[DFT (PBEsol)] lead titanium oxide (PbTiO3) in P4mm, tetragonal, +2.25% isotropic strain within the (001) plane: strain energy per atom = 7.023 meV/atom, mean in-plane stress σ∥ (positive = tensile) = 4.411 GPa
[PET-OMat-S (machine-learned potential)] AlBN2 in P3m1, trigonal, +1.2% isotropic strain within the (10-10) plane: strain energy per atom = 3.630 meV/atom, mean in-plane stress σ∥ (positive = tensile) = 5.926 GPa
[DFT (PBEsol)] dimagnesium silicide (Mg2Si) in Fm-3m, cubic, uniaxial strain ∥ [111]: +2.4%: strain energy per atom = 3.954 meV/atom, stress along the uniaxial loading direction (positive for tension) = 2.451 GPa
[bond-order (force field)] zinc-blende cadmium(II) selenide, uniaxial strain ∥ [001]: -0.8%: strain energy per atom = 0.238 meV/atom, stress along the uniaxial loading direction (positive for tension) = -0.292 GPa
[GFN1-xTB (tight binding)] B2NP in P-4m2, tetragonal, uniaxial strain ∥ [001]: +1%: strain energy per atom = 1.084 meV/atom, stress along the uniaxial loading direction (positive for tension) = 3.925 GPa
[r²SCAN+D3(BJ)] zinc-blende CdTe in F-43m, +2.4% uniaxial strain along [110], other dimensions held: strain energy per atom = 3.836 meV/atom, stress along the uniaxial loading direction (positive for tension) = 1.499 GPa
[MACE-MPA-0 (machine-learned potential)] zinc-blende aluminium antimonide, uniaxial strain ∥ [110]: -1.5%: strain energy per atom = 1.459 meV/atom, stress along the uniaxial loading direction (positive for tension) = -1.043 GPa
[DFT (r2SCAN)] cristobalite-like boron orthophosphate, +1.5% isotropic strain within the (001) plane: strain energy per atom = 0.782 meV/atom, mean in-plane stress σ∥ (positive = tensile) = 1.338 GPa
[DFT (PBE)] ordered Sc0.5Ga0.5N in R-3m, rhombohedral, -1% isotropic strain within the (0001) plane: strain energy per atom = 3.460 meV/atom, mean in-plane stress σ∥ (positive = tensile) = -5.037 GPa
[DFT (PBE)] cubic dirubidium telluride, -3% uniaxial deformation along [001], cell otherwise fixed: strain energy per atom = 3.235 meV/atom, stress along the uniaxial loading direction (positive for tension) = -0.669 GPa
[PET-OMat-S (machine-learned potential)] greenockite (cadmium(II) sulfide), under biaxial strain of +1.5% in the (0001) plane, other dimensions fixed: strain energy per atom = 4.351 meV/atom, mean in-plane stress σ∥ (positive = tensile) = 1.722 GPa
[DFT (PBEsol)] TiSi2C3 in P3m1, trigonal, +0.75% isotropic strain within the (0001) plane: strain energy per atom = 1.555 meV/atom, mean in-plane stress σ∥ (positive = tensile) = 3.367 GPa
[DFT (r2SCAN)] ordered Mg0.5Zn0.5O in P3m1, trigonal, +4.5% uniaxial deformation along [0001], cell otherwise fixed: strain energy per atom = 13.64 meV/atom, stress along the uniaxial loading direction (positive for tension) = 8.591 GPa
[DFT (r2SCAN)] ordered Si0.5Ge0.5 in P-6m2, hexagonal, under biaxial strain of +3.6% in the (0001) plane, other dimensions fixed: strain energy per atom = 34.66 meV/atom, mean in-plane stress σ∥ (positive = tensile) = 6.801 GPa
[DFT (PBEsol)] ordered Sn0.5Si0.5O2 in I-4, tetragonal, uniaxial strain ∥ [001]: -1.2%: strain energy per atom = 0.231 meV/atom, stress along the uniaxial loading direction (positive for tension) = -0.254 GPa
[DFT (PBEsol)] CdO in Fm-3m, +1.5% biaxial strain in the (111) plane: strain energy per atom = 3.504 meV/atom, mean in-plane stress σ∥ (positive = tensile) = 2.859 GPa
[SevenNet-l3i5 (machine-learned potential)] alpha-elemental tin in Fd-3m, cubic, +1.2% isotropic strain within the (111) plane: strain energy per atom = 0.916 meV/atom, mean in-plane stress σ∥ (positive = tensile) = 0.338 GPa
[PET-OMat-S (machine-learned potential)] cubic sodium tetraselenoantimonate in I-43m, cubic, under biaxial strain of +1.5% in the (001) plane, other dimensions fixed: strain energy per atom = 1.519 meV/atom, mean in-plane stress σ∥ (positive = tensile) = 0.581 GPa
[DFT (PBEsol)] Na3As-type trisodium phosphide, +1% isotropic strain within the (0001) plane: strain energy per atom = 0.347 meV/atom, mean in-plane stress σ∥ (positive = tensile) = 0.698 GPa
[PET-OMAD-S (machine-learned potential)] ScAgSe2 in P-3m1, trigonal, -0.75% isotropic strain within the (0001) plane: strain energy per atom = 0.762 meV/atom, mean in-plane stress σ∥ (positive = tensile) = -0.796 GPa
[DFT (r2SCAN)] GeSi3 in P3m1, -3% biaxial strain in the (0001) plane: strain energy per atom = 28.53 meV/atom, mean in-plane stress σ∥ (positive = tensile) = -7.672 GPa
[DFT (r2SCAN)] griceite (lithium fluoride), +1.5% uniaxial deformation along [001], cell otherwise fixed: strain energy per atom = 0.461 meV/atom, stress along the uniaxial loading direction (positive for tension) = 2.013 GPa
[AM05] GaBPSb in P3m1, trigonal, uniaxial strain ∥ [0001]: -3%: strain energy per atom = 12.73 meV/atom, stress along the uniaxial loading direction (positive for tension) = -7.212 GPa
[DFT (PBEsol)] B2 RuAl in Pm-3m, +2.4% biaxial strain in the (001) plane (remark: doubtful): strain energy per atom = 14.98 meV/atom
[PBE+D3(BJ)] BN in F-43m, -0.5% biaxial strain in the (001) plane: strain energy per atom = 0.904 meV/atom, mean in-plane stress σ∥ (positive = tensile) = -4.548 GPa
[DFT (r2SCAN)] zinc-blende boron monophosphide in F-43m, cubic, uniaxial strain ∥ [111]: +1.5%: strain energy per atom = 3.324 meV/atom, stress along the uniaxial loading direction (positive for tension) = 6.207 GPa
[GFN1-xTB (tight binding)] ordered AlP0.5As0.5 in P-4m2, tetragonal, +3% isotropic strain within the (001) plane: strain energy per atom = 10.28 meV/atom, mean in-plane stress σ∥ (positive = tensile) = 2.445 GPa
[WC] SrMg2Sb2 in P-3m1, +2% biaxial strain in the (0001) plane: strain energy per atom = 6.396 meV/atom, mean in-plane stress σ∥ (positive = tensile) = 1.679 GPa
[PBE+D4] alpha-aluminium, -1.5% isotropic strain within the (001) plane (remark: doubtful: the k-mesh, or the interpolation on it, may be too coarse): strain energy per atom = 4.861 meV/atom, mean in-plane stress σ∥ (positive = tensile) = -2.456 GPa
[PET-OMat-S (machine-learned potential)] zinc silicon nitride (ZnSiN2) in R-3m, rhombohedral, +1% isotropic strain within the (11-20) plane: strain energy per atom = 2.514 meV/atom, mean in-plane stress σ∥ (positive = tensile) = 4.493 GPa
[MEAM (force field)] rock-salt niobium(IV) carbide in Fm-3m, cubic, uniaxial strain ∥ [110]: -1.2%: strain energy per atom = 2.347 meV/atom, stress along the uniaxial loading direction (positive for tension) = -5.280 GPa
[PET-OMAD-S (machine-learned potential)] α-titanium, -2.4% isotropic strain within the (0001) plane: strain energy per atom = 11.25 meV/atom, mean in-plane stress σ∥ (positive = tensile) = -4.474 GPa